compound; symmetry; system; method; cell volume per atom [Å3/atom]
AlAs2Ga2P; Imm2; uniaxial strain ε = +1.2% along [001]; PET-OMat-S+D3(BJ) (machine-learned potential); 22.0